DFT results

With HSE06 on r²SCAN geometries, we obtain for a Ga atom (bonded to 4 O; 3.35 Å from the defect) at interstitial H (charge +1; as a hydroxyl; nearest metals In at 2.4 Å, In at 2.6 Å, Ga at 2.9 Å, Ga at 3.0 Å and Zn at 3.2 Å) in amorphous InGaZnO4 of low density (5.24 g/cm³) (remark: such values missed their lab check; a learned potential made the glass) a C_Q(⁷¹Ga) of 14.2 MHz.